Computed values

Formula	System	Functional	Remark	Result
α-quartz SiO2(0001) with a geminal silanol density of 9.7 × 10^14 OH/cm²	etch step (*O)2Si(OH)2 + HF(g) + HF(g) → (*O)2SiF(OH) + HF(g) + H2O(g) (HF replacing OH, with a second HF as the proton's relay), periodic surface cell, 1.44 nm² in area	transition-state theory on r2SCAN+rVV10	this method missed its lab check on barriers; the products lie above the transition state	log10 of the rate constant of crossing the barrier in s⁻¹ (from the adsorbed state, 25 °C) 0.8; log10 of the rate constant of crossing the barrier in s⁻¹ (from the adsorbed state, 250 °C) 5.4; log10 of the rate constant of crossing the barrier in s⁻¹ (from the adsorbed state, 600 °C) 7.7
the reaction cyclo[CH2CH2CH2CHCH]* → cyclo[CH2CH2CHCHCH]* + H* on Ru(10-15)	-	rev-vdW-DF2	not checked against measurements	reaction energy (each species adsorbed separately) -0.46 eV